DFT results

r2SCAN run on RhPdZnIn [Pmmm, #47] finished: average Bader volume of Rh = 17.6 Å^3, average Bader volume of Pd = 17.2 Å^3, average Bader volume of Zn = 11.9 Å^3, average Bader volume of In = 14.5 Å^3
r2SCAN+U run on CaCo3O(PO4)3 [P21/m, #11] finished: average Bader volume of Ca = 12.3 Å^3, average Bader volume of Co = 8.1 Å^3, average Bader volume of P = 2.8 Å^3, average Bader volume of O = 14.5 Å^3
r2SCAN run on BaAg4Zn2 [I4/mmm, #139] finished: average Bader volume of Ba = 23.6 Å^3, average Bader volume of Ag = 21.2 Å^3, average Bader volume of Zn = 16.8 Å^3
r2SCAN run on Ti9InGa2 [P4/mmm, #123] finished: average Bader volume of Ti = 14.3 Å^3, average Bader volume of In = 26.6 Å^3, average Bader volume of Ga = 23.2 Å^3
r2SCAN run on Y2IrAg [Fm-3m, #225] finished: average Bader volume of Y = 15.1 Å^3, average Bader volume of Ir = 31.6 Å^3, average Bader volume of Ag = 24.2 Å^3
r2SCAN run on CaLaAgSi3 [Fmmm, #69] finished: average Bader volume of Ca = 14.6 Å^3, average Bader volume of La = 22.7 Å^3, average Bader volume of Ag = 25.4 Å^3, average Bader volume of Si = 23.3 Å^3
r2SCAN+rVV10 run on NaTl2U3Se8 [R3m, #160] finished: average Bader volume of Na = 11.8 Å^3, average Bader volume of Tl = 34.9 Å^3, average Bader volume of U = 20.8 Å^3, average Bader volume of Se = 38.7 Å^3
r2SCAN run on Ca5CdPb3 [P63/mcm, #193] finished: average Bader volume of Ca = 16.1 Å^3, average Bader volume of Cd = 34.0 Å^3, average Bader volume of Pb = 52.4 Å^3
r2SCAN run on Na3P3O6N3H3·H2O [C2, #5] finished: average Bader volume of Na = 8.7 Å^3, average Bader volume of P = 3.2 Å^3, average Bader volume of O = 17.9 Å^3, average Bader volume of N = 15.9 Å^3, average Bader volume of H = 2.2 Å^3
r2SCAN run on PrLuO3 perovskite finished: average Bader volume of Pr = 17.5 Å^3, average Bader volume of Lu = 11.5 Å^3, average Bader volume of O = 14.4 Å^3
r2SCAN+rVV10 run on AgSb4 [P21/c, #14] finished: average Bader volume of Ag = 21.6 Å^3, average Bader volume of Sb = 31.3 Å^3
r2SCAN run on Mg15Al [P-6m2, #187] finished: average Bader volume of Mg = 14.7 Å^3, average Bader volume of Al = 59.1 Å^3